Benchmark for Be3Sc2Si6O18 (P6/mcc)

Density. Calculations give 2.61 g/cm³ with PBEsol. In the lab it is 2.8 g/cm³ (bazzite).